Computed values

| Compound | Symmetry | Theory | Plasma frequency [eV] | r.m.s. Fermi speed [×10⁵ m/s] | Resistivity–mean free path product (ρλ) [×10⁻¹⁶ Ω m²] | Smallest intraband plasma frequency [eV] | ω_p,max [eV] | Figure of merit ρλ along the optimal transport axis [×10⁻¹⁶ Ω m²] |
|---|---|---|---|---|---|---|---|---|
| ErHCl | R-3m | r²SCAN+rVV10 | 1.62 | 3.27 | 75.0 | 0.43 | 1.96 | 53.1 |